Computed values

1. amorphous InGaZnO4 quenched at 270 K/ps, H atom (neighbours Zn at 1.65 Å (which has 3 O), Ga at 1.70 Å (4 O); nearest O at 2.43 and 2.44 Å) at an O vacancy holding one H (charge 0; as H on metal; the missing O was bonded to 1 In, 1 Ga and 1 Zn; nearest metals Zn at 1.4 Å, Ga at 2.0 Å, In at 3.0 Å, In at 3.2 Å and Ga at 3.3 Å): HSE06 on r2SCAN geometries (remark: not checked against measurements; a learned potential made the glass; it may ionize in a larger cell; this form is never the stable one in HSE06) isotropic ¹H HFCC 11 MHz, smallest-magnitude eigenvalue of the ¹H hyperfine matrix 9.7 MHz, ¹H A-tensor principal value (middle by absolute value) 10.4 MHz, ¹H hyperfine coupling tensor principal component (largest in magnitude) 12.9 MHz